At the B2GP-PLYP-D3(BJ)//ωB97X-D3(BJ) level, the formation of the NH$_{3}$⁺/BCl$_{2}$⁻ ion pair in electron collisions with free BCl$_{2}$(NH$_{3}$) molecules (remark: not checked against measurements) shows a 0 K thermochemical threshold energy of 9.87 eV. At the r2SCAN-D4//ωB97X-D3(BJ) level, gas-phase dissociative ionisation to a cation made up of loosely bound fragments (GaH$_{3}$(C$_{2}$H$_{4}$) + e⁻ → GaH$_{3}$⁺ + C$_{2}$H$_{4}$ + 2e⁻) (remark: not checked against measurements) shows a 0 K thermochemical threshold energy of 10.57 eV. According to CCSD(T)//ωB97X-D3(BJ), gas-phase negative ion formation via e⁻ + SiF$_{3}$I → SiF$_{3}$ + I⁻ (remark: not checked against measurements) has a 0 K thermochemical threshold energy of 0.42 eV. At the CCSD(T)//ωB97X-D3(BJ) level, dissociative ionization of gaseous SiH$_{2}$(OSiH$_{3}$) by electron impact to give SiH$_{2}$, rearranged SiH$_{3}$O⁺ and 2 outgoing electrons (remark: not checked against measurements) shows a 0 K thermochemical threshold energy of 10.65 eV. According to PBE0-D3(BJ)//ωB97X-D3(BJ), the gas-phase dissociative electron attachment e⁻ + GeMe3(OSiH3) → GeMe2(OSiH3) + CH3⁻ (remark: not checked against measurements) has a 0 K thermochemical threshold energy of 3.42 eV. At the ωB97M-V//ωB97X-D3(BJ) level, the gas-phase ion-pair formation e⁻ + ZrF4(NCMe) → ZrF3(NCMe)⁺ + F⁻ + e⁻ (NCMe: acetonitrile) (remark: not checked against measurements) shows a 0 K thermochemical threshold energy of 8.94 eV. According to r2SCAN-D4//ωB97X-D3(BJ), the BOCl + Cl⁺ + 2e⁻ channel in the electron ionization of gas-phase BOCl$_{2}$ (remark: not checked against measurements) has a 0 K thermochemical threshold energy of 14.40 eV. According to PBE0-D3(BJ)//ωB97X-D3(BJ), the gas-phase dissociative electron attachment e⁻ + TiCpCl3 → TiCpCl2⁻ + Cl (remark: not checked against measurements) has a 0 K thermochemical threshold energy of 2.11 eV. At the ωB97M-V//ωB97X-D3(BJ) level, the gas-phase ion-pair formation e⁻ + SnHI3 → SnI3⁺ + H⁻ + e⁻ (remark: not checked against measurements) shows a 0 K thermochemical threshold energy of 9.67 eV. At the ωB97M-V//ωB97X-D3(BJ) level, the dissociative attachment process e + Si$_{2}$HCl$_{5}$ → Cl + SiCl$_{3}$SiHCl⁻ in the gas phase (parent molecule: pentachlorodisilane) (remark: not checked against measurements) shows a 0 K thermochemical threshold energy of 1.67 eV. According to PBE0-D3(BJ)//ωB97X-D3(BJ), the gas-phase dissociative ionization e⁻ + c-C4F8 → c-C4F7 + F⁺ + 2 e⁻ (parent molecule: octafluorocyclobutane) has a 0 K thermochemical threshold energy of 22.10 eV. According to r2SCAN-D4//ωB97X-D3(BJ), the dipolar dissociation (DD) channel e⁻ + CrOCl$_{3}$ → O⁻ + [CrCl$_{3}$]⁺ + e⁻ (gas phase) (remark: not checked against measurements) has a 0 K thermochemical threshold energy of 12.96 eV. At the PBE0-D3(BJ)//ωB97X-D3(BJ) level, the gas-phase ion-pair formation e⁻ + PbBr2 → PbBr⁺ + Br⁻ + e⁻ (remark: not checked against measurements) shows a 0 K thermochemical threshold energy of 6.99 eV. At the PBE0-D3(BJ)//ωB97X-D3(BJ) level, the gas-phase DEA pathway of HfCl$_{2}$(NH$_{3}$) with HfCl$_{2}$⁻ as the ionic fragment and NH$_{3}$ as the neutral fragment (remark: not checked against measurements) shows a 0 K thermochemical threshold energy of -0.40 eV. At the CCSD(T)//ωB97X-D3(BJ) level, e + RuF2(NH2) → F + RuF(NH2)+ + 2e (dissociative ionization, gas phase) (remark: not checked against measurements; a ground state's spin is unsure) shows a 0 K thermochemical threshold energy of 12.58 eV. According to PBE0-D3(BJ)//ωB97X-D3(BJ), the gas-phase DEA channel Ni(CO) + e⁻ → Ni⁻ + CO (remark: not checked against measurements; the double hybrid and the other functionals disagree) has a 0 K thermochemical threshold energy of 0.39 eV.